According to HSE06 on r²SCAN geometries, an O atom (bonded to 1 In and 2 Ga; 3.75 Å from the defect) at interstitial H (charge -1; as H on metal; nearest metals In at 1.9 Å, In at 2.0 Å, In at 3.6 Å, In at 3.7 Å and In at 3.7 Å) in amorphous InGaZnO4 of low density (5.53 g/cm³) (remark: such values missed their lab check; a learned potential made the glass; usually not the lowest form at this charge) has an oxygen-17 quadrupolar coupling C_Q of 5.60 MHz.